Computed values

We ran G0W0 from r2SCAN (with r2SCAN's spin-orbit coupling added) on tetragonal ordered Mg0.5Zn0.5Te [P-4m2] and found that its calculated smallest direct gap from G0W0 with spin-orbit coupling is 2.84 eV and its calculated offset of the smallest direct gap above the band gap in G0W0 with SOC is 0.00 eV. We ran r²SCAN on hexagonal SmMgIn(30-31) [P-62m] and found that its surface energy γ is 1.17 J/m². We ran HSE06 on orthorhombic Ba2Sc2O5 [Pbam] and found that its calculated bandgap energy is 4.17 eV. When the (201) surface of Cr3B2 [P4/mbm] is calculated with r²SCAN, the workfunction is 4.91 eV. We ran r²SCAN on Cu2SiTeS2 [Imm2] and found that its mean atomic volume is 20.1 Å^3/atom. When Ca2TmCu6Ge6 [Fmmm] is calculated with r²SCAN (remark: 4f moments left out), the magnetic moment is 0.00 μ_B/atom. We ran r2SCAN+U on monoclinic AlWO4(11-1) [C2/m] and found that its surface energy γ is 1.64 J/m². We ran the study of adsorption in HSE06+D4 (starting from r2SCAN's structures) on the (10-10) surface of delta-AuSn [P63/mmc] and found that its HSE06-D4 Ead of H is 0.10 eV.